DFT results

| compound | symmetry | functional | calculated electronic band gap [eV] |
|---|---|---|---|
| KNa3Cr4Te8 | R-3m | HSE06 hybrid DFT | 0.32 |
| 3R-MoS2 | - | evGW0 | 1.46 |
| CaCO3 | P21 | r2SCAN meta-GGA | 5.46 |
| AgPt2S3 | C2/m | GW (G0W0@r2SCAN) | 0.50 |